When Ta2O5 (Cm) (+4.5% shear strain between [100] and [010]) is calculated with DFT (r2SCAN) (remark: doubtful), the hole effective mass mh* harmonically averaged over directions is 2.346 m0. We ran DFT-PBEsol on HfZr3O8 (P-4m2) (-2.4% biaxial strain in the (001) plane) and found that its hole effective mass mh* harmonically averaged over directions is 1.131 m0, its energy difference ΔE with respect to the unstrained lattice is 24.36 meV per atom and its average in-plane stress (σxx + σyy)/2 (tensile > 0) is -14.96 GPa. We ran DFT-PBEsol on calcite (CaCO3) and found that its hole effective mass mh* harmonically averaged over directions is 2.598 m0. We ran DFT-PBEsol on trigonal AlCaLiF6 (No. 163) (biaxially strained by +0.75% in the (0001) plane) (remark: doubtful) and found that its hole effective mass mh* harmonically averaged over directions is 7.518 m0. When a sheet of ZrPtS2Se2 (+1.5% uniaxial strain along a shortest lattice vector) is calculated with DFT-PBEsol, the hole effective mass mh* harmonically averaged over directions is 0.670 m0, the energy difference ΔE with respect to the unstrained lattice is 1.901 meV per atom and the uniaxial membrane stress (negative in compression) is 1.146 N/m. When monoclinic Cu7InO4 (No. 12) is calculated with optB86b-vdW, the hole effective mass mh* harmonically averaged over directions is 1.474 m0. When rhombohedral Al2GaScO6 (No. 146) is calculated with DFT-PBEsol (remark: doubtful), the hole effective mass mh* harmonically averaged over directions is 1.070 m0. We ran rev-vdW-DF2 on CsScCl4 (P42/nmc) (+2% biaxial strain in the (001) plane, other dimensions held) and found that its hole effective mass mh* harmonically averaged over directions is 2.142 m0.